We ran r2SCAN+rVV10 on the ligand transfer F* + HfCl4 → Cl* + HfFCl3, which hands Cl to a top Si atom (originally bonded to 3 O and 1 F) on α-cristobalite SiO2(101) slab with a surface concentration of 4.9 F atoms per nm² (in-plane supercell area: 1.63 nm2) and found that its zero-point correction to the activation barrier (from the adsorbed state) is -0.01 eV, its zero-point correction to the transition-state energy (relative to the separated reactants) is 0.00 eV, its zero-point correction to the adsorption energy before reaction is 0.01 eV and its zero-point correction to the reaction energy (from the separated reactants to the separated products) is -0.02 eV.